r2SCAN+rVV10 predicts that a surface Mo atom (bonded to 10 Mo, and to 2 C and Pt of the adsorbate; 0.1 Å above the adsorbate-free surface's top heavy atom) beside intact adsorbed Pt(MeCp)Me3 on bare Mo(110) (coverage 0.89 per nm²) (remark: partly dissociated, with a bond stretched by over 18%) has a shortest Mo-Mo bond distance of 2.69 Å, an upper end of the Mo–Mo bond-length range of 3.32 Å, a smallest r(Mo–C) to the adsorbed species of 2.30 Å, a d_max(Mo–C_ads) of 2.53 Å and a distance from surface Mo to the bonded Pt atom of the adsorbate of 2.75 Å.